Calculated properties

monoclinic ZrO2 (P21/c), N on O's site next to Nb on Zr's site, charge -1, spin 1/2, on the O site with 4 Zr at a mean 2.21 Å, about C1 symmetry, nucleus: Zr with 7 O at 2.05 to 2.28 Å, 3.43 Å from the atom with the most spin by PBEsol on HSE06 geometries (remark: hardly checked against measurements for such a metal; the isotropic part is numerically unsure by about 3 MHz; the isotropic part lacks core polarization) → a_iso(⁹¹Zr) -11.5 MHz